1. unfunctionalized GaN(10-10), ordered monolayer of the thiol C18H38S (R-SH → RS* + H*, R = octadecyl, H* on a surface anion): r²SCAN+rVV10 on rev-vdW-DF2 geometries (remark: not checked against measurements; a small difference, which magnifies errors) reaction energy per additional molecule as coverage goes from 2.43 to 3.04 nm⁻² (negative if favourable) -4.8 eV, reaction energy per additional molecule as coverage goes from 3.04 to 4.06 nm⁻² (negative if favourable) -4.5 eV
2. surface reaction MoCl5_ad → MoCl4_ad + Cl_ad on Si-terminated Mo3Si(110) in the presence of 5.2 coadsorbed I per nm², surface cell area 1.35 nm²: harmonic transition-state theory on r²SCAN+rVV10//rev-vdW-DF2 (remark: the same calculation in rev-vdW-DF2 missed its lab check on clean surfaces' barriers; an adsorbed state may be short-lived; may be too fast, as any rise to the separated fragments isn't counted) log10 of the forward rate constant in s⁻¹ at 200 °C 8.1, log10 of the forward rate constant in s⁻¹ at 300 °C 8.9, log10 of the forward rate constant in s⁻¹ at 400 °C 9.5
3. 180° domain wall on (010) in polar orthorhombic (Pca21) Hf0.821Ce0.179O2, tetragonal distortion pattern reversed across the wall, polar layers aligned, Pbca-like at the wall, single random configuration of 168 sites: LDA on r²SCAN+rVV10 geometries (remark: not checked against measurements) σDW -36 mJ/m², mean barrier for the wall to move one step, held flat (with oxygen crossing the cation plane) 341 mJ/m²
4. β-Ga2O3(010), hydroxylated, terminal OH 5.8 nm⁻², bridging OH 5.8 nm⁻², reaction O-H* + ZrCl4 → O-ZrCl3* + HCl (first ligand exchange), 1.37 nm² surface cell: r²SCAN+rVV10 (remark: not checked against measurements) adsorption energy prior to reaction, negative for binding -2.45 eV, E_rxn at the most stable site found (separated products vs. separated reactants) -1.93 eV
5. OH-terminated amorphous Al2O3 (7.2 OH nm⁻²), tetrakis(dimethylamido)molybdenum adsorbed on a full inhibitor layer of bis(dimethylamino)dimethylsilane (bound by SiMe2(NMe2)2 + H* → SiC4H12N* + C2H7N; 1.8 per nm²), 1.11 nm² supercell: r²SCAN+rVV10 (remark: one patch of a glass that a learned potential made; the slab has a lower form) shortest H···H distance between the molecule and an inhibitor 2.25 Å, height of the precursor's Mo relative to the undisturbed layer's topmost non-H atom 3.2 Å, net Bader charge on the adsorbed molecule 0.01 e
6. β-Si3N4(0001) surface terminated with 6.0 OH nm⁻² and 6.0 NH nm⁻², H2 adsorbed on a full inhibitor layer of bis(dimethylamino)dimethylsilane (bound by SiMe2(NMe2)2 + H* → SiC4H12N* + C2H7N; 2.0 per nm²), 1.50 nm² supercell: optB88-vdW//r²SCAN+rVV10 (remark: r2SCAN+rVV10 missed its lab check on layers' densities and losses; the slab has a lower form) molecular adsorption energy (negative if bound) -0.06 eV
7. monoclinic HfO2 (No. 14), vanadium-on-hafnium substitution, total magnetization (μB): 0 for q = +1, 1 for q = 0: DFT (r2SCAN) (remark: such values missed their lab check) emission linewidth at 0 K for electron capture by the +1 charge state 0.53 eV
8. dissociative electron capture by gaseous Ir(O)H to give IrO⁻ and atomic hydrogen: PBE0-D3(BJ)//ωB97X-D3(BJ) (remark: not checked against measurements) reaction threshold energy from thermochemistry at 0 K 1.03 eV
9. Ag on Se's site in free-standing monolayer 2H-MoSe2: r²SCAN+rVV10 + SOC (remark: such values missed their lab check) (+/0) charge transition level above the VBM 0.38 eV, (+/0) charge transition level below the CBM 1.08 eV, ε(+1/0) vs. vacuum -5.10 eV, (0/−) charge transition level above the VBM 1.22 eV, (0/−) charge transition level below the CBM 0.24 eV, ε(0/-1) vs. vacuum -4.26 eV
10. H-decorated O vacancy near the interface of amorphous HfO2 on amorphous InGaZn4O7, z = 5.4 Å into amorphous HfO2, with z = 0 at interface 1: DFT (r2SCAN) (remark: one site in one model; the defect moves or rebonds away from this site; a lower structure may be missing; the passivant doesn't stay bonded at the defect; not checked against measurements) binding energy Eb referenced to an isolated H atom, positive for a bound state, for the Fermi level at the valence band maximum of amorphous InGaZn4O7 4.80 eV, detachment energy of hydrogen as a free atom when the Fermi level lies at midgap of amorphous InGaZn4O7 4.14 eV, hydrogen binding energy (positive when bound, relative to the free atom) for EF at the bottom of the conduction band of amorphous InGaZn4O7 3.48 eV
11. gaseous AlMe2(OSiMe3), name: dimethyl(trimethylsiloxo)aluminium: binary-encounter-Bethe (BEB) theory on Hartree-Fock orbitals with an ωB97M-V threshold (remark: not checked against measurements) electron-impact ionization rate constant (Maxwellian EEDF, Te = 2 eV) 3.6e-16 m³/s, electron-impact ionization rate constant (Maxwellian EEDF, Te = 3 eV) 3.4e-15 m³/s, electron-impact ionization rate constant (Maxwellian EEDF, Te = 5 eV) 2.5e-14 m³/s, electron-impact ionization rate constant (Maxwellian EEDF, Te = 10 eV) 1.4e-13 m³/s
12. bare ruthenium(0001), reaction Ru(tmm)(CO)3 → C7H5O3Ru* + H* (by C-H scission; Ru(tmm)(CO)3 = tricarbonyl(trimethylenemethane)ruthenium) at a full inhibitor layer of pyridine (bound by pyridine → pyridine*; 2.5 per nm²), cell footprint 1.57 nm², gas pressure set to 10 Pa: transition-state theory on r²SCAN+rVV10 (remark: not checked against measurements; an unconfirmed saddle; assumes that the H is carried off; the inhibitors move aside, over an unknown barrier; with estimated vibrations) log₁₀ of the net reaction rate per surface site (s⁻¹) at 150 °C, side reactions ignored -7.9, log₁₀ of the net reaction rate per surface site (s⁻¹) at 250 °C, side reactions ignored -6.7, log₁₀ of the net reaction rate per surface site (s⁻¹) at 350 °C, side reactions ignored -5.8